Task: estimate the HSE06 result for Ca₂ThO₄ in Cmcm.
Answer: calculated Eg (direct) 4.93 eV

Q: What does r2SCAN give for CaNbO₃ in P1̄?
A: The mass density is 4.61 g/cc, the decomposition energy (negative if stable) is 98 meV/atom and the cohesion energy is 6.43 eV atom⁻¹.

Q: What does r2SCAN give for La₂FeReN₆ in Fm3̄m?
A: The E_f is -0.66 eV atom⁻¹.

Q: What does r²SCAN+U give for Li₃FeO₄ in Cmmm?
A: The volume is 8.1 Å^3/atom.

Q: What does r2SCAN give for K₂VH₇ in P3m1 (without spin polarization)?
A: The calculated Eg (direct) is 2.59 eV.

Task: estimate the r²SCAN+U result for Na2Mn5O10 in C2/m.
Answer: mass density 4.17 g/cc

Task: estimate the r²SCAN+rVV10 result for TiOsAs in P4/nmm.
Answer: net magnetic moment μ 0.00 μB per atom

Task: estimate the r2SCAN result for CuMoO4 in P42/m.
Answer: net magnetic moment μ 0.00 μB per atom

Task: estimate the r2SCAN result for Be(BF₄)F in P6₃mc.
Answer: volume 17.5 Å^3/atom

Task: estimate the r²SCAN+U result for NiMn₃Fe₄O₁₂ in R32.
Answer: net magnetic moment μ 0.00 μB per atom

Q: What does r²SCAN+U give for SnVF5 in Ima2?
A: The net magnetic moment μ is 0.00 μB per atom.

Q: What does r2SCAN give for B2 LiTl?
A: The mass density is 8.57 g/cc, the cohesion energy is 2.08 eV atom⁻¹ and the electronic DOS g(EF) is 0.33 per eV per atom.